* YNiPtB2C in Cmme, 1 + 1 superlattice: MACE-MPA-0 (machine-learned potential) E_form -0.60 eV atom⁻¹
* Nb6CoRh in P-4m2, 2 + 2 superlattice: DFT-r2SCAN atomic volume 16.6 Å3/atom
* Ba₂RuNbO₆ in Fm3̄m, No. 225: DFT-r2SCAN N(E) within ~0.4 eV of E_F 0.269 states/eV per atom, spin polarisation of the electronic states near the Fermi level -86.92 %, highest spin moment of any atom 0.788 μ_B
* TlRbLi₂TeSe in Pm, No. 6, superlattice with 2/2 periodicity: DFT-PBEsol atomic volume 27.3 Å3/atom